r2SCAN predicts that an In atom (bonded to 6 O; 3.57 Å from the defect) at interstitial H (charge +1; as a hydroxyl; nearest metals In at 2.5 Å, In at 2.6 Å, Ga at 2.6 Å, Zn at 2.7 Å and In at 2.7 Å) in amorphous oxide with a metal composition of In:Ga:Zn = 2:1:3 (remark: not checked against measurements; a learned potential made the glass; without the cell's charged background, about 0.2 eV higher per unit of positive charge; with the core hole its sign may differ) has a ΔE$_{B}$(In 1s, initial state) with respect to the pristine-film In average of 0.22 eV and an initial-state ΔBE(In 1s) vs. the same atom without the defect of 0.03 eV.
r2SCAN gives an In atom (bonded to 6 O; 3.23 Å from the defect) at an O vacancy with one H 3.7 Å away (charge -1; as H on metal; the missing O was bonded to 4 In; the metals nearest to the vacant site are Ga at 1.7 Å, In at 1.7 Å, In at 1.8 Å, In at 3.2 Å and Zn at 3.6 Å) in amorphous oxide with a metal composition of In:Ga:Zn = 4:1:1 (remark: not checked against measurements; a learned potential made the glass; it may ionize in a larger cell; metals trap two of the electrons, and in HSE06 such forms are almost never as stable as charge +1; without the cell's charged background, about 0.2 eV higher per unit of positive charge; with the core hole its sign may differ) a ΔE$_{B}$(In 1s, initial state) with respect to the pristine-film In average of -0.01 eV and an initial-state ΔBE(In 1s) vs. the same atom without the defect of 0.03 eV.
r2SCAN gives an In atom (bonded to 5 O; 3.65 Å from the defect) at an O vacancy with one H 3.0 Å away (charge -1; as H on metal; the missing O was bonded to 2 In and 1 Zn; the metals nearest to the vacant site are In at 1.4 Å, In at 2.4 Å, Zn at 2.6 Å, Ga at 3.1 Å and In at 3.7 Å) in low-density amorphous InGaZnO$_{4}$ (4.75 g/cm³) (remark: not checked against measurements; a learned potential made the glass; metals trap two of the electrons, and in HSE06 such forms are almost never as stable as charge +1; without the cell's charged background, about 0.2 eV higher per unit of positive charge; with the core hole its sign may differ) a ΔE$_{B}$(In 1s, initial state) with respect to the pristine-film In average of 0.10 eV and an initial-state ΔBE(In 1s) vs. the same atom without the defect of -0.06 eV.
r2SCAN predicts that an In atom (with a share of the trapped electrons; neighbours O at 2.10, 2.20 and 2.21 Å; nearest metal In at 2.86 Å; 1.7 Å from the defect) at an O vacancy with one H 3.1 Å away (charge -1; as H on metal; the missing O was bonded to 1 In, 1 Ga and 2 Zn; the metals nearest to the vacant site are In at 1.7 Å, In at 2.1 Å, Zn at 2.2 Å, Ga at 2.7 Å and Zn at 3.2 Å) in amorphous oxide with a metal composition of In:Ga:Zn = 1:1:2 (remark: not checked against measurements; a learned potential made the glass; metals trap two of the electrons, and in HSE06 such forms are almost never as stable as charge +1; includes a lasting rearrangement of the glass; without the cell's charged background, about 0.2 eV higher per unit of positive charge; with the core hole its sign may differ) has a ΔE$_{B}$(In 1s, initial state) with respect to the pristine-film In average of 0.35 eV and an initial-state ΔBE(In 1s) vs. the same atom without the defect of 0.24 eV.
r2SCAN gives an In atom (with a share of the trapped electrons; neighbours O at 2.09, 2.19, 2.27 and 2.56 Å; nearest metal In at 3.20 Å; 1.71 Å from the defect) at an O vacancy with one H 3.4 Å away (charge -1; as H on metal; the missing O was bonded to 3 In and 1 Zn; the metals nearest to the vacant site are In at 1.7 Å, In at 2.0 Å, In at 2.4 Å, In at 2.5 Å and Zn at 3.7 Å) in amorphous indium-zinc oxide (5:1 In:Zn) (remark: not checked against measurements; a learned potential made the glass; the structure isn't a minimum in HSE06; it may ionize in a larger cell; metals trap two of the electrons, and in HSE06 such forms are almost never as stable as charge +1; without the cell's charged background, about 0.2 eV higher per unit of positive charge; with the core hole its sign may differ) a ΔE$_{B}$(In 1s, initial state) with respect to the pristine-film In average of 0.38 eV and an initial-state ΔBE(In 1s) vs. the same atom without the defect of 0.36 eV.
r2SCAN predicts that an In atom (bonded to 6 O; 3.74 Å from the defect) at an O vacancy (charge +2; the missing O was bonded to 2 In and 2 Ga; nearest metals Ga at 2.4 Å, In at 2.5 Å, Ga at 2.6 Å, In at 2.9 Å and In at 3.6 Å) in amorphous In-Ga-Zn oxide (In:Ga:Zn = 2:3:1) (remark: not checked against measurements; a learned potential made the glass; without the cell's charged background, about 0.2 eV higher per unit of positive charge; with the core hole its sign may differ) has a ΔE$_{B}$(In 1s, initial state) with respect to the pristine-film In average of 0.31 eV and an initial-state ΔBE(In 1s) vs. the same atom without the defect of 0.20 eV.
r2SCAN gives an In atom (bonded to 6 O; 3.82 Å from the defect) at an O vacancy holding two H (charge 0; as two H on metals; the missing O was bonded to 2 In and 1 Ga; nearest metals Ga at 1.9 Å, Ga at 2.7 Å, In at 2.9 Å, Ga at 3.2 Å and In at 3.3 Å) in amorphous indium-gallium oxide (1:2 In:Ga) (remark: not checked against measurements; a learned potential made the glass; with the core hole its sign may differ) a ΔE$_{B}$(In 1s, initial state) with respect to the pristine-film In average of -0.41 eV and an initial-state ΔBE(In 1s) vs. the same atom without the defect of -0.05 eV.
r2SCAN gives an In atom (bonded to 5 O; 3.92 Å from the defect) at an O vacancy holding one H (charge +1; as H on metal; the missing O was bonded to 1 In and 2 Ga; nearest metals Ga at 1.7 Å, Ga at 2.2 Å, In at 2.3 Å, In at 3.0 Å and Zn at 3.4 Å) in amorphous oxide with a metal composition of In:Ga:Zn = 2:1:1 (remark: not checked against measurements; a learned potential made the glass; without the cell's charged background, about 0.2 eV higher per unit of positive charge; with the core hole its sign may differ) a ΔE$_{B}$(In 1s, initial state) with respect to the pristine-film In average of 0.42 eV and an initial-state ΔBE(In 1s) vs. the same atom without the defect of -0.01 eV.
r2SCAN predicts that an In atom (bonded to 6 O; 3.68 Å from the defect) at an O vacancy holding one H (charge +1; as H on metal; the missing O was bonded to 1 In, 1 Ga and 1 Zn; nearest metals Ga at 1.8 Å, Zn at 2.0 Å, In at 2.2 Å, In at 3.3 Å and In at 3.7 Å) in amorphous oxide with a metal composition of In:Ga:Zn = 10:1:1 (remark: not checked against measurements; a learned potential made the glass; the structure isn't a minimum in HSE06; without the cell's charged background, about 0.2 eV higher per unit of positive charge; with the core hole its sign may differ) has a ΔE$_{B}$(In 1s, initial state) with respect to the pristine-film In average of 0.18 eV and an initial-state ΔBE(In 1s) vs. the same atom without the defect of 0.06 eV.
r2SCAN predicts that an In atom (bonded to 5 O; 2.22 Å from the defect) at an O vacancy holding one H (charge +1; as H on metal; the missing O was bonded to 2 In and 2 Zn; nearest metals Zn at 1.9 Å, Zn at 2.0 Å, In at 2.2 Å, In at 2.4 Å and Ga at 3.3 Å) in amorphous In-Ga-Zn oxide (In:Ga:Zn = 5:1:3) (remark: not checked against measurements; a learned potential made the glass; without the cell's charged background, about 0.2 eV higher per unit of positive charge; with the core hole its sign may differ) has a ΔE$_{B}$(In 1s, initial state) with respect to the pristine-film In average of 0.48 eV and an initial-state ΔBE(In 1s) vs. the same atom without the defect of 0.17 eV.
r2SCAN predicts that an In atom (bonded to 5 O; to 6 O without the defect; 3.13 Å from the defect) at an O vacancy holding two H (charge +2; as one H on metal and a hydroxyl; the missing O was bonded to 4 In; nearest metals In at 2.2 Å, In at 2.2 Å, In at 2.2 Å, In at 2.7 Å and In at 3.8 Å) in amorphous indium-gallium oxide (3:1 In:Ga) (remark: not checked against measurements; a learned potential made the glass; without the cell's charged background, about 0.2 eV higher per unit of positive charge; with the core hole its sign may differ) has a ΔE$_{B}$(In 1s, initial state) with respect to the pristine-film In average of 0.43 eV and an initial-state ΔBE(In 1s) vs. the same atom without the defect of 0.34 eV.
r2SCAN gives an In atom (bonded to 6 O; 3.46 Å from the defect) at interstitial H (charge +1; as a hydroxyl; nearest metals Ga at 2.6 Å, In at 2.7 Å, In at 2.8 Å, In at 2.8 Å and Ga at 3.1 Å) in amorphous indium-gallium oxide (2:1 In:Ga) (remark: not checked against measurements; a learned potential made the glass; without the cell's charged background, about 0.2 eV higher per unit of positive charge; with the core hole its sign may differ) a ΔE$_{B}$(In 1s, initial state) with respect to the pristine-film In average of 0.11 eV and an initial-state ΔBE(In 1s) vs. the same atom without the defect of 0.07 eV.
r2SCAN gives an In atom (bonded to 5 O; 3.99 Å from the defect) at interstitial H (charge -1; as H on metal; nearest metals Zn at 1.6 Å, Zn at 2.2 Å, Zn at 2.7 Å, In at 2.8 Å and Zn at 3.0 Å) in amorphous indium-zinc oxide (2:1 In:Zn) (remark: not checked against measurements; a learned potential made the glass; usually not the lowest form at this charge; includes a lasting rearrangement of the glass; without the cell's charged background, about 0.2 eV higher per unit of positive charge; with the core hole its sign may differ) a ΔE$_{B}$(In 1s, initial state) with respect to the pristine-film In average of 0.36 eV and an initial-state ΔBE(In 1s) vs. the same atom without the defect of 0.08 eV.
r2SCAN predicts that an In atom (bonded to 5 O; 2.70 Å from the defect) at interstitial H (charge -1; as a hydroxyl; nearest metals Ga at 2.4 Å, In at 2.7 Å, In at 2.8 Å, Ga at 3.0 Å and Ga at 3.1 Å) in amorphous indium-gallium oxide (1:1 In:Ga) (remark: not checked against measurements; a learned potential made the glass; it may ionize in a larger cell; metals trap two of the electrons, and in HSE06 such forms are almost never as stable as charge +1; without the cell's charged background, about 0.2 eV higher per unit of positive charge; with the core hole its sign may differ) has a ΔE$_{B}$(In 1s, initial state) with respect to the pristine-film In average of 0.36 eV and an initial-state ΔBE(In 1s) vs. the same atom without the defect of 0.28 eV.
r2SCAN predicts that an In atom (neighbours O at 2.09, 2.12, 2.14 and 2.21 Å; H at 1.75 Å; nearest metal Ga at 3.11 Å; 1.75 Å from the defect) at an O vacancy with one H 2.2 Å away (charge -1; as H on metal; the missing O was bonded to 4 In; the metals nearest to the vacant site are In at 1.8 Å, In at 2.0 Å, In at 2.4 Å, In at 2.6 Å and In at 3.7 Å) in amorphous oxide with a metal composition of In:Ga:Zn = 3:1:1 (remark: not checked against measurements; a learned potential made the glass; it may ionize in a larger cell; metals trap two of the electrons, and in HSE06 such forms are almost never as stable as charge +1; without the cell's charged background, about 0.2 eV higher per unit of positive charge; with the core hole its sign may differ) has a ΔE$_{B}$(In 1s, initial state) with respect to the pristine-film In average of 0.06 eV and an initial-state ΔBE(In 1s) vs. the same atom without the defect of -0.27 eV.
r2SCAN gives an In atom (bonded to 6 O; to 5 O without the defect; 2.64 Å from the defect) at interstitial H (charge +1; as a hydroxyl; nearest metals Zn at 2.4 Å, Zn at 2.5 Å, Zn at 2.5 Å, In at 2.6 Å and In at 3.0 Å) in amorphous oxide with a metal composition of In:Ga:Zn = 2:1:2 (remark: not checked against measurements; a learned potential made the glass; includes a lasting rearrangement of the glass; without the cell's charged background, about 0.2 eV higher per unit of positive charge; with the core hole its sign may differ) a ΔE$_{B}$(In 1s, initial state) with respect to the pristine-film In average of -0.20 eV and an initial-state ΔBE(In 1s) vs. the same atom without the defect of -0.36 eV.